Calculated properties

formula & system & theory & remark & total spin-up minus spin-down population of the Ni atoms [electrons] & total spin-up minus spin-down population of the O atoms [electrons] & total spin-up minus spin-down population of the Zr atoms [electrons] \\
\hline
m-ZrO2 & Ni-for-Zr substitution (Ni(Zr)), charge state 0, total spin 1, approximate point group C1 & hybrid DFT (HSE06) & a lower, rearranged state exists & 1.02 & 0.99 & -0.01 \\